Within PET-OMAD-S (machine-learned potential), VGeSi (space group I4mm) is found to have a lowest optical phonon at the zone centre (negative if imaginary) of 219.3 cm⁻¹. infinite-layer CuCaO2 (under an applied pressure of 10 GPa) was studied in PET-OMAD-S (machine-learned potential), where its lowest optical phonon at the zone centre (negative if imaginary) equals 137.4 cm⁻¹.